## YScAlN3 (yttrium scandium aluminum nitride) (P3m1, #156)
HSEsol results
calculated bandgap energy: 1.30 eV

## GaP (gallium phosphide) (F-43m, #216), keeping the InP lattice
DFT-HSE06 results
calculated bandgap energy: 0.30 eV
lab value: unstrained GaP (phase not stated): band gap 2.24 eV (indirect, approximate)